Task: estimate the HSE06 result for the N_Ge defect in diamond-cubic germanium (at the measured lattice, charge 0, spin 1/2, about C3v symmetry, nucleus: Ge with 1 N at 2.10 Å and 3 Ge at 2.50 Å, 3.44 Å from the atom with the most spin) (remark: probably depends on the cell's size; sensitive to the k-mesh; rough, as it's sensitive to the k-mesh; the isotropic part lacks core polarization).
Answer: isotropic hyperfine coupling A_iso of the ⁷³Ge nucleus -5.76 MHz and ⁷³Ge axial hyperfine parameter b (defined by A∥ = a + 2b) -2.48 MHz

Q: What does r²SCAN on HSE06 geometries give for the V_Si–H_i complex in zinc-blende Si0.5Ge0.5 (an ordered alloy, charge -1, spin 1, about C3v symmetry, nucleus: Ge with 4 Si at 2.40 Å, 4.06 Å from the atom with the most spin, mean of 3 alike) (remark: the isotropic part lacks core polarization)?
A: The isotropic hyperfine coupling A_iso of the ⁷³Ge nucleus is -4.05 MHz and the ⁷³Ge axial hyperfine parameter b (defined by A∥ = a + 2b) is -0.77 MHz.